Calculated properties

a free-standing (100) film of 2 cation layers cut from polar orthorhombic (Pca21) HfO2, polar axis c, with 2 × (O replaced by 2 F) on each face per 25 Å² cell by r²SCAN+rVV10 (remark: not checked against measurements) → mean cation–anion bond length in cation layer 1 (numbered from the surface, average of the two faces) 2.085 Å
short-circuited MoSi2/o-Hf0.5Zr0.5O2/MoSi2 heterostructure (polar Pca2_1 phase, Si-terminated electrodes, all layers (001)-oriented), 8 cation planes thick, ordered alloy, tetragonal MoSi2 strained to fit the film, abrupt single-domain model, polarization counted from cubic fluorite, polarized from bottom to top, with one O moved from the film's outermost layer into the electrode at the bottom interface, one per 53 Å², neutral cell by r²SCAN+rVV10 (remark: not checked against measurements) → vacancy–Zr NN distance in the optimized structure 2.27 Å, vacancy–Si NN distance in the optimized structure 2.24 Å, vacancy–O NN distance in the optimized structure 2.54 Å, vacancy–Mo NN distance in the optimized structure 2.17 Å, distance from the moved O to the nearest Si (after relaxation) 1.80 Å, distance from the moved O to the nearest Mo (after relaxation) 2.09 Å
Zr + Tl system (two neutral atoms in free space), lowest electronic state found by scalar-relativistic r²SCAN → HOMO energy at 1.4 Å -4.00 eV, HOMO energy at 1.5 Å -4.01 eV, HOMO energy at 1.6 Å -3.88 eV, HOMO energy at 1.8 Å -3.72 eV, HOMO energy at 2 Å -3.57 eV, HOMO energy at 2.2 Å -3.65 eV
amorphous In2O3, O atom (of a hydroxyl; neighbours In at 2.14 Å (which has 5 O), In at 2.25 Å (6 O); H at 0.989 Å; 0.99 Å from the defect) at interstitial H (charge +1; as a hydroxyl; nearest metals In at 2.7 Å, In at 2.7 Å, In at 2.8 Å, In at 3.1 Å and In at 3.3 Å) by LAK on r²SCAN geometries (remark: such values missed their lab check; a learned potential made the glass; includes a lasting rearrangement of the glass) → C_Q(¹⁷O) -5.19 MHz, quadrupolar asymmetry 0.65
dissociation of adsorbed CH3C(CH2)C(CH2)CH2 into CH3C(CH)C(CH2)CH2* and H* on Al-terminated RuAl(100) by harmonic transition-state theory on optB88-vdW//rev-vdW-DF2 (remark: the same calculation in rev-vdW-DF2 missed its lab check on barriers) → log10(k_f/s⁻¹) at 200 °C 0.3, log10(k_f/s⁻¹) at 300 °C 2.6, log10(k_f/s⁻¹) at 400 °C 4.2, 300 °C reverse rate constant per site at unit coverages, log10(k/s⁻¹) 5.0
Al3Sc (Pm-3m, cubic), L12 structure by r²SCAN → Bader charge of Al (on the site beside 8 Al and 4 Sc) -0.41 e, Bader charge of Sc (on the site beside 12 Al) 1.24 e
gas-phase reaction GaHMe2 → GaMe2 + H by a collision-limit estimate on CCSD(T)//PBE0-D3(BJ) (remark: not checked against measurements) → upper limit of log10 k∞ (k∞ in s⁻¹) at 200 °C -21.0, upper limit of log10 k∞ (k∞ in s⁻¹) at 300 °C -14.4, upper limit of log10 k∞ (k∞ in s⁻¹) at 400 °C -9.8
one Si solute atom at a top-plane substitutional site of the Ru(10-15) stepped surface by BEEF-vdW on rescaled rev-vdW-DF2 geometries (remark: the same calculation in rev-vdW-DF2 missed its lab check on pure metals) → E_sub (Si replacing Ru, solid Si and Ru as references) -1.98 eV, segregation energy relative to the equivalent site 3.9 Å below the surface (negative if this site is favored) -1.51 eV
two adjacent S vacancies across the layer in suspended single-layer 1T-ZrS2 by r²SCAN+rVV10 + spin-orbit coupling (remark: a shallow level, mostly set by the cell's size; depends on the cell's size; the same atoms are lower as another defect; such values missed their lab check) → (+/0) CTL above the VBM 1.30 eV, (+/0) CTL below the CBM 0.19 eV, charge-state transition energy E(+1/0) on the absolute vacuum scale -5.45 eV
(100) surface of HfF4, reaction Hf(OCH3)2* + 2 F* → Hf vacancy + HfF2(OCH3)2(g) at a top Hf atom (originally bonded to 6 F), 1.52 nm² cell by rev-vdW-DF2//r²SCAN+rVV10 (remark: not checked against measurements; a state may be metastable) → desorption energy (E_des) of the etch product 3.29 eV
hydroxylated rutile SnO2(110), with 4.7 terminal OH and 4.7 bridging OH per nm², band of the bend of OH bonded to two Sn (the higher in wavenumber of 2 such; 6 modes per cell), 1.3 nm² cell by rev-vdW-DF2 (remark: such values missed their lab check in r2SCAN+rVV10) → intensity-weighted band center in the harmonic approximation 1186 cm-1
ordinary Si-O bond in the near-interface region of a-SiO2 on a-InGaZnO4, model 2, 0.8 Å into the amorphous SiO2 from interface 2, total charge 0, reaction: Si-O + H2 → Si-H + H-O by RPBE + transition-state theory with a kT/h prefactor (remark: one path at one site in one model; more than one step, with one saddle converged; no saddle lies above both ends; not checked against measurements) → log10 of the zero-point-energy-corrected forward reaction frequency in Hz (s⁻¹) at 125 °C -0.2, log10 of the zero-point-energy-corrected forward reaction frequency in Hz (s⁻¹) at 400 °C 5.4
amorphous phase of In-Ga-Zn-O with 1:4:1 cation stoichiometry, Ga atom (bonded to 5 O; 3.04 Å from the defect) at an O vacancy holding two H (charge 0; as two H on metals; the missing O was bonded to 1 In and 2 Ga; nearest metals Ga at 2.1 Å, Ga at 2.4 Å, In at 2.5 Å, Ga at 2.9 Å and Ga at 3.3 Å) by HSE06 on r²SCAN geometries (remark: such values missed their lab check; a learned potential made the glass) → ⁷¹Ga quadrupole coupling constant (C_Q) -21.9 MHz
freestanding anatase (I41/amd) TiO2 (001) slab with 6 cation layers, 2×2 cell, with 3 HCl taken up on each face per 57 Å² cell by one-shot HSE06 on r²SCAN+rVV10 orbitals and geometries (remark: not checked against measurements; these methods wrongly put other TiO2 phases below rutile) → 0 K formation energy E_f relative to bulk rutile (P42/mnm) and HCl(g) -69.9 meV per cation, bulk transformation energy from rutile (P42/mnm) to the polymorph from which the slab was cut -90.5 meV per cation
CHCHCCHCHC(ads) → CCHCHCCHC(ads) + H(ads) on the Co(0001) surface by r²SCAN+rVV10//rev-vdW-DF2 (remark: the same calculation in rev-vdW-DF2 missed its lab check; its magnetic state may differ from rev-vdW-DF2's) → activation energy (E_a) relative to the adsorbed reactant state 0.76 eV
gaseous PtO(OH)2, name: dihydroxooxoplatinum by B2GP-PLYP-D3(BJ)//ωB97X-D3(BJ) (remark: not checked against measurements) → vertical ionization energy 9.79 eV, adiabatic ionisation potential (AIP) 9.66 eV, electron affinity at the fixed neutral geometry 1.20 eV, AEA 2.33 eV, anion VDE 3.73 eV